{"compound": "gas-phase reaction e + SbCl₂Br → SbClBr + Cl⁺ + 2e", "method": "r²SCAN-D4//ωB97X-D3(BJ)", "remark": "not checked against measurements", "thermodynamic energy threshold E_thr at 0 K [eV]": 16.37}
{"compound": "gas-phase dissociation Nb(vinyl)F4⁻ → NbF4 + C2H3⁻", "method": "ωB97M-V//ωB97X-D3(BJ)", "remark": "not checked against measurements", "fragmentation energy at 0 K [eV]": 3.81}
{"compound": "aminated monoclinic HfO2(001), with 3.8 bridging NH2 and 3.8 bridging OH per nm²", "system": "etch step *Hf + *NH2 + HCl(g) + H2O(g) → *Hf-Cl + H2O(g) + NH3(g) (HCl turning NH2 into NH3, with H2O as the proton's relay), 1.06 nm² cell", "method": "r²SCAN+rVV10", "remark": "the surface is metastable, as it has a lower form", "zero-point vibrational energy correction to the barrier from the adsorbed state [eV]": -0.03, "zero-point vibrational energy correction to the TS energy, with separated reactants as the zero of energy [eV]": 0.13, "zero-point correction to the co-adsorption energy of both molecules before reaction [eV]": 0.16, "ZPE correction to the reaction energy (separated reactants → separated products) [eV]": 0.04}
{"compound": "polar orthorhombic ZrO₂ (space group 29) with cation-site Sr at 3.12% and compensating O vacancies on 1.56% of the O sublattice", "system": "clamped to the polar phase's (111) plane at +3% biaxial strain, in its own lowest orientation, one quasi-random Zr31SrO63 cell", "method": "HSE06 on r²SCAN+rVV10 geometries", "remark": "not checked against measurements", "energy relative to the polar orthorhombic Pca2_1 film [meV per formula unit]": 0.0}
{"compound": "gas-phase dissociation SeMe → Se + CH3", "method": "r²SCAN-D4//ωB97X-D3(BJ)", "remark": "not checked against measurements", "energy required to break the bond at T = 0 K [eV]": 2.62}
{"compound": "non-crystalline In–Ga–Zn oxide with [In]:[Ga]:[Zn] = 3:1:2", "system": "Zn atom (bonded to 4 O; 2.89 Å from the defect) at interstitial H (charge -1; as a hydroxyl; nearest metals Zn at 2.4 Å, Zn at 2.4 Å, Zn at 2.6 Å, In at 2.6 Å and In at 2.7 Å)", "method": "r2SCAN", "remark": "such values missed their lab check; a learned potential made the glass; it may ionize in a larger cell; metals trap two of the electrons, and in HSE06 such forms are almost never as stable as charge +1; the sign means little, as η is near 1", "⁶⁷Zn NQCC (C_Q) [MHz]": 24.4, "η (EFG)": 0.99}
{"compound": "N(CH₃)₃ loss from AlH(N(CH₃)₃)* to give AlH* + N(CH₃)₃* on iridium (111)", "method": "rev-vdW-DF2", "remark": "the barrier may be far too high, as the path may not begin at the reactant's lowest pose", "dTS(Al-N), breaking bond [Å]": 3.51, "modulus of the imaginary harmonic frequency of the transition structure on a rigid slab [1/cm]": 50, "Q_ads^TS (Bader, net) [e]": 1.37, "ΔZPE‡ (forward) [eV]": -0.09}
{"compound": "non-crystalline In–Ga–Zn oxide with [In]:[Ga]:[Zn] = 4:1:1", "system": "O atom (bonded to 2 In, 1 Ga and 1 Zn; 2.94 Å from the defect) at an O vacancy (charge +2; the missing O was bonded to 2 In, 1 Ga and 1 Zn; nearest metals Ga at 2.3 Å, In at 2.3 Å, In at 2.5 Å, Zn at 2.7 Å and In at 3.6 Å)", "method": "HSE06 on r²SCAN geometries", "remark": "such values missed their lab check; a learned potential made the glass; includes a lasting rearrangement of the glass; the sign means little, as η is near 1", "C_Q(¹⁷O) [MHz]": 2.79}